The (110) surface of potassium tetrafluoropalladate(II) (K2PdF4) in C2/m, no. 12 (slab thickness = 5.0 Å) was studied in DFT-LDA, where its E_vac − E_CBM equals 2.6 eV.
Within r2SCAN meta-GGA, the (110) surface of CaZnAs (calcium zinc arsenide) in C2/m, no. 12 (slab thickness = 11.6 Å) is found to have an E_vac − E_CBM of 2.9 eV.